DFT results

CaInAlF6 (calcium indium aluminum fluoride) (P312) | DFT-r2SCAN | n (E ⊥ c): 1.526 | refractive index for light polarized along the c axis: 1.515
Zn2SnSiN4 (I-4) | DFT-r2SCAN | refractive index for light polarized along the c axis: 2.392